First-principles data

We ran TM on B3As2Sb [Imm2] (uniaxial strain ε = -1.5% along [010]) and found that its E(ε) − E(0) is 2.948 meV per atom and its σ_uniaxial (tensile > 0) is -4.258 GPa.
When monoclinic AlNbO4 (under biaxial strain of -2% in the (001) plane) is calculated with SOGGA, the E(ε) − E(0) is 12.60 meV per atom and the avg. in-plane stress (+ = tension) is -8.480 GPa.
We ran MACE-MPA-0+D3(BJ) (machine-learned potential) on Cs2SrMg2S4 [C2/m] (under biaxial strain of -1.6% in the (001) plane) and found that its E(ε) − E(0) is 2.890 meV per atom and its avg. in-plane stress (+ = tension) is -1.018 GPa.
We ran PBEsol on wurtzite BP [P63mc] (+3% uniaxial strain along [11-20]) and found that its E(ε) − E(0) is 12.18 meV per atom and its σ_uniaxial (tensile > 0) is 11.13 GPa.
We ran PBEsol on Si [Ia-3] (uniaxial strain ε = -1.5% along [001]) and found that its E(ε) − E(0) is 1.849 meV per atom and its σ_uniaxial (tensile > 0) is -2.249 GPa.
When 2H-ZnS (-4.5% uniaxial deformation along [1-100], cell otherwise fixed) is calculated with Stillinger-Weber (force field), the E(ε) − E(0) is 20.90 meV per atom and the σ_uniaxial (tensile > 0) is -9.323 GPa.
When Mg2HgZnTe4 [Pmm2] (under biaxial strain of -0.8% in the (100) plane) is calculated with LDA, the E(ε) − E(0) is 1.058 meV per atom and the avg. in-plane stress (+ = tension) is -0.641 GPa.
We ran r2SCAN on BeCdO2 [I-42d] (+1% uniaxial strain along [100]) and found that its E(ε) − E(0) is 0.442 meV per atom and its σ_uniaxial (tensile > 0) is 1.415 GPa.
When Cd3HgS2Se2 [R3m] (+1.12% [0001]/[11-20] shear strain) is calculated with LDA, the E(ε) − E(0) is 0.146 meV per atom and the shear stress is 0.160 GPa.
We ran rigid-ion Morse (force field) on BaMg2O3 [Immm] ((010) plane strained biaxially by -2.25%, remaining dimensions unchanged) and found that its E(ε) − E(0) is 11.18 meV per atom and its avg. in-plane stress (+ = tension) is -6.377 GPa.
When Pb5S3Se2 [R-3m] (-3% uniaxial strain along [0001]) is calculated with PBEsol, the E(ε) − E(0) is 3.717 meV per atom and the σ_uniaxial (tensile > 0) is -1.438 GPa.
When Ag2Ga2SeSTe2 [C2] (+1% biaxial strain in the (001) plane, other dimensions held) is calculated with MACE-MPA-0 (machine-learned potential), the E(ε) − E(0) is 1.560 meV per atom and the avg. in-plane stress (+ = tension) is 0.880 GPa.
When rutile GeO2 [P42/mnm] (uniaxial strain ε = +1% along [110]) is calculated with r2SCAN+D3(BJ), the E(ε) − E(0) is 1.315 meV per atom and the σ_uniaxial (tensile > 0) is 4.510 GPa.
We ran PBEsol on InNiF6 [R-3] (uniaxial strain ε = -1.5% along [0001]) (remark: doubtful) and found that its E(ε) − E(0) is 0.502 meV per atom and its σ_uniaxial (tensile > 0) is -0.865 GPa.
When Mg2SnGeN4 [Pmn21] (-1.5% uniaxial deformation along [100], cell otherwise fixed) is calculated with PET-OMat-S+D3(BJ) (machine-learned potential), the E(ε) − E(0) is 2.457 meV per atom and the σ_uniaxial (tensile > 0) is -4.165 GPa.
We ran r2SCAN+SOC on InVO4-V (under biaxial strain of -1.5% in the (100) plane) and found that its E(ε) − E(0) is 4.062 meV per atom and its avg. in-plane stress (+ = tension) is -3.999 GPa.